Formula & Space group & Case & Functional & Result \\
\hline
Ge3O4 & Pbam & - & DFT (PBEsol) & volume 12.9 Å³/atom \\
Pd5AuBi4 & Immm & at 4 GPa & DFT (PBEsol) & computed band gap 0.00 eV \\